| Crystal | Case | Theory | Remark | Bader atomic charge q(Al) in the electronic ground state [e] | Bader charge on Al in the core-hole state, including the charge of the hole [e] |
|---|---|---|---|---|---|
| bare amorphous Al2O3 | surface Al atom (bonded to 3 O, and to O of the adsorbate; 0.1 Å below the adsorbate-free surface's top heavy atom) beside intact adsorbed acetylacetone (enol), coverage 0.90 per nm² | r2SCAN on r2SCAN+rVV10 geometries | one small patch, and a learned potential made the glass; at best metastable, as a reacted form is lower | 2.48 | 2.98 |
| bare Al(111) | surface Al atom (bonded to 3 Al, and to F and N of the adsorbate; 1.1 Å above the adsorbate-free surface's top heavy atom) beside reacted NF3 (split into N (on Al) and 3 × F (on Al)), coverage 0.91 per nm² | r2SCAN on r2SCAN+rVV10 geometries | other products may be lower | 1.54 | 0.73 |